First-principles data

compound; case; method; remark; average static electronic dipole polarizability [Å³]
gaseous Mo(EtCp)2H; name: bis(ethylcyclopentadienyl)hydridomolybdenum; ωB97M-V without VV10//ωB97X-D3(BJ); not checked against measurements; 28.1
gaseous CoF(NH2); name: amidofluorocobalt; ωB97M-V without VV10//ωB97X-D3(BJ); not checked against measurements; 5.84
gaseous MnO2Cl; name: chlorodioxomanganese; ωB97M-V without VV10//ωB97X-D3(BJ); "not checked against measurements; a ground state's spin is unsure"; 7.78
gaseous AlMe(PH3); name: methyl(phosphine)aluminium; ωB97M-V without VV10//ωB97X-D3(BJ); not checked against measurements; 14.2
gaseous FeCl2; name: iron dichloride; ωB97M-V without VV10//ωB97X-D3(BJ); not checked against measurements; 8.04
gaseous GaCl2(OH); name: dichloro(hydroxo)gallium; ωB97M-V without VV10//ωB97X-D3(BJ); not checked against measurements; 8.70
gaseous OsF2; name: osmium difluoride; ωB97M-V without VV10//ωB97X-D3(BJ); not checked against measurements; 5.32
gaseous SnMe3(NC4H8); name: trimethyl(pyrrolidino)tin; ωB97M-V without VV10//ωB97X-D3(BJ); not checked against measurements; 19.7
gaseous LaFCl2; name: dichlorofluorolanthanum; ωB97M-V without VV10//ωB97X-D3(BJ); not checked against measurements; 10.3
gaseous GaCl3(NH3); name: amminetrichlorogallium; ωB97M-V without VV10//ωB97X-D3(BJ); not checked against measurements; 12.0
gaseous InMe(SiMe3); name: methyl(trimethylsilyl)indium; ωB97M-V without VV10//ωB97X-D3(BJ); not checked against measurements; 20.2
gaseous GaFI2; name: fluorodiiodogallium; ωB97M-V without VV10//ωB97X-D3(BJ); not checked against measurements; 14.5
gaseous SiF3I; name: trifluoroiodosilane; ωB97M-V without VV10//ωB97X-D3(BJ); not checked against measurements; 8.18
gaseous Si(CF3)Cl3; name: trichloro(trifluoromethyl)silane; ωB97M-V without VV10//ωB97X-D3(BJ); not checked against measurements; 11.7
gaseous FeO2; name: iron dioxide; ωB97M-V without VV10//ωB97X-D3(BJ); "not checked against measurements; a ground state's spin is unsure"; 5.58
gaseous SnMe3(NHMe); name: trimethyl(methylamido)tin; ωB97M-V without VV10//ωB97X-D3(BJ); not checked against measurements; 14.9
gaseous PtBr2(CO)2; name: dibromodicarbonylplatinum; ωB97M-V without VV10//ωB97X-D3(BJ); not checked against measurements; 16.3
gaseous WCl(NH2); name: amidochlorotungsten; ωB97M-V without VV10//ωB97X-D3(BJ); "not checked against measurements; a ground state's spin is unsure"; 10.7
gaseous SnHBr; name: bromohydridotin; ωB97M-V without VV10//ωB97X-D3(BJ); not checked against measurements; 10.0
gaseous BaCl2; name: barium dichloride; ωB97M-V without VV10//ωB97X-D3(BJ); not checked against measurements; 9.88
gaseous BH2Et; name: ethylborane; ωB97M-V without VV10//ωB97X-D3(BJ); not checked against measurements; 6.22
gaseous TaCl5(C2H4); name: pentachloro(ethylene)tantalum; ωB97M-V without VV10//ωB97X-D3(BJ); not checked against measurements; 21.2
gaseous Ga(allyl)3; name: tris(allyl)gallium; ωB97M-V without VV10//ωB97X-D3(BJ); not checked against measurements; 21.6
gaseous Zr(vinyl)Cl3; name: trichloro(vinyl)zirconium; ωB97M-V without VV10//ωB97X-D3(BJ); not checked against measurements; 15.8